DFT results

When orthorhombic Ni₃PtSi₄ (space group Pmc2₁) (biaxially strained by +1.5% in the (001) plane) is calculated with PBE, the cell volume per atom is 13.2 Å³/atom.
We ran Tersoff (force field) on rhombohedral Ge₅Si₉ (space group R3m) (biaxially strained by +1% in the (101̄0) plane) and found that its cell volume per atom is 21.2 Å³/atom.